W-Ti-Co-Al compound WTiCo$_8$Al$_2$ (space group P3m1) | HSE | magnetic moment per atom 1.18 μ_B/atom